Crystal; Case; Method; Remark; Initial-state In 1s binding energy relative to the average for indium in the defect-free film [eV]; In 1s binding energy shift in the initial-state approximation, relative to the same atom without the defect [eV]
amorphous InGaZnO4 (cooled at 270 K/ps); "In atom (bonded to 5 O and 1 H; to 6 O without the defect; 1.93 Å from the defect) at an O vacancy holding two H (charge +2; as one H on metal and a hydroxyl; the missing O was bonded to 2 In and 2 Ga; nearest metals Ga at 1.8 Å, In at 2.0 Å, Ga at 2.4 Å, In at 2.6 Å and In at 3.7 Å)"; r²SCAN; "not checked against measurements; a learned potential made the glass; without the cell's charged background, about 0.2 eV higher per unit of positive charge; with the core hole its sign may differ"; 0.39; 0.84